DFT results

* a-HfO₂ on monolayer WSe₂, Hf atom (bonded to 6 O at 2.01 to 2.18 Å; 2.2 Å from the defect's centre; 6.0 Å into the amorphous HfO2 from the interface) at an O vacancy (charge +2; 6.4 Å into the amorphous HfO2 from the interface) in a stack: HSE06 on HSE06+D3(BJ) geometries (remark: one small model of the interface; includes a wider rearrangement of the stack; an unsure alignment; atoms move off their sites; the defect has rebonded away from its first site) intrinsic-atomic-orbital (IAO) charge of Hf (ground state) 1.55 e
* a-HfO₂ on monolayer MoS₂, Hf atom (bonded to 6 O at 1.95 to 2.69 Å; 2.5 Å from the defect's centre; 2.5 Å into the amorphous HfO2 from the interface) at an O vacancy (charge +2; 1.1 Å into the amorphous HfO2 from the interface) in a stack: HSE06 on HSE06+D3(BJ) geometries (remark: one small model of the interface; the defect has rebonded away from its first site) intrinsic-atomic-orbital (IAO) charge of Hf (ground state) 1.52 e
* amorphous HfO₂ on an amorphous InGaZnO₄ substrate, Hf atom (bonded to 5 O at 2.05 to 2.12 Å; 2.1 Å from the defect's centre; 1.3 Å into the amorphous HfO2 from the interface) at an O vacancy (charge 0; 1.8 Å into the amorphous HfO2 from the interface) in a stack: HSE (remark: one small model of the interface; this charge may be bound only by the small cell) intrinsic-atomic-orbital (IAO) charge of Hf (ground state) 1.33 e
* monoclinic HfO2(001) on amorphous SiO2, Hf atom (bonded to 5 O at 2.07 to 2.31 Å and 1 Hf at 3.16 Å; 1.8 Å from the defect's centre; 1.6 Å into the monoclinic HfO2 from the interface) at an O vacancy (charge -1; spin moment 1 μB; 0.8 Å into the monoclinic HfO2 from the interface) in a stack: HSE (remark: one small model of the interface) intrinsic-atomic-orbital (IAO) charge of Hf (ground state) 1.02 e
* orthorhombic Hf₀.₅Zr₀.₅O₂(100) slab supported on non-crystalline SiO₂, Hf atom (bonded to 6 O at 1.97 to 2.70 Å and 1 N at 2.05 Å; bonded to the added N; 1.3 Å into the orthorhombic Hf0.5Zr0.5O2 from the interface) at an O vacancy with added N (charge -1; 0.3 Å into the orthorhombic Hf0.5Zr0.5O2 from the interface) in a stack: HSE (remark: one small model of the interface; the alloy is an ordered stand-in) intrinsic-atomic-orbital (IAO) charge of Hf (ground state) 1.50 e
* amorphous HfO2 on amorphous In2O3, Hf atom (bonded to 6 O at 2.02 to 2.23 Å; 3.3 Å from the defect's centre; 0.6 Å into the amorphous HfO2 from the interface) at an O vacancy with added N (charge +5; 1.6 Å into the amorphous In2O3 from the interface) in a stack: HSE (remark: one small model of the interface; includes a wider rearrangement of the stack; atoms move off their sites) intrinsic-atomic-orbital (IAO) charge of Hf (ground state) 1.61 e